Computed values

Task: estimate the PBEsol result for Mn4HgO5 in I4/m (collinear AFM, moments changing sign from one (001) plane to the next).
Answer: magnetic moment 0.00 μB per atom

Q: What does WC give for RhCo2Ni8 in C2/m?
A: The magnetic moment is 0.84 μB per atom.

Q: What does PBEsol give for CrV3C2N2 in P-6m2?
A: The magnetic moment is 0.06 μB per atom.

Task: estimate the r2SCAN+rVV10 result for LiVBr4 in P2/m (↑↑↓ spin order).
Answer: magnetic moment 0.11 μB per atom

Q: What does MVS give for Cr2MoZn12 in I4/m?
A: The magnetic moment is 0.56 μB per atom.

Task: estimate the PBEsol result for UNCl in P4/nmm (+3% uniaxial strain along [001]).
Answer: magnetic moment 0.67 μB per atom

Task: estimate the PBEsol+U result for SrFe2O6 in P63/mcm (remark: not the ground state).
Answer: magnetic moment 0.67 μB per atom

Q: What does WC give for Pt2MnGa in Fm-3m?
A: The magnetic moment is 1.01 μB per atom.